Calculated properties

Q: What does DFT-HSE06 give for Gd on Y's site in rhombohedral YOF (R-3m)?
A: The shortest Gd–O separation, defect charge 0 is 2.30 Å and the gadolinium displacement from the lattice site in the 0 charge state is 0.01 Å.